Simulation summary

| crystal | symmetry | functional | mean atomic volume [Å3/atom] |
|---|---|---|---|
| Mn2Pd3Au3 | Immm, No. 71 | r2SCAN meta-GGA | 16 |
| Ba2MgAu3 | Fmmm | r2SCAN meta-GGA | 30 |